| Compound | Space group | System | Method | Isotropic ¹⁴N hyperfine coupling a [MHz] | Axial ¹⁴N hyperfine coupling b (A∥ = a + 2b) [MHz] | Quadrupole coupling eQVzz/h of ¹⁴N [MHz] | Net spin on the atom (in its Voronoi cell) [electrons] |
|---|---|---|---|---|---|---|---|
| wurtzite AlN | P63mc, hexagonal | N_i–Sc_Al center, charge +2, spin 1/2, about Cs symmetry, nucleus: N with 1 N at 1.18 Å, 1 Al at 1.93 Å and 1 Sc at 2.34 Å, part of the defect and with the most spin, mean of 2 alike | PBEsol on HSE06 geometries | 9.62 | 19.9 | 4.26 | 0.368 |